Calculated properties

| crystal | space group | system | functional | average volume per atom [Å³ per atom] |
|---|---|---|---|---|
| Ca2PtGaO6 | #148 | external pressure of 8 GPa | GGA-PBEsol | 10.7 |
| TiPdIn | #63 | - | r²SCAN+D3(BJ)-ATM | 17.2 |
| In3GaAl2Sb6 | #115 | - | PET-OMAD-S+D3(BJ) (machine-learned potential) | 30.5 |
| MnPtNi2N | #123 | - | MACE-MPA-0 (machine-learned potential) | 11.3 |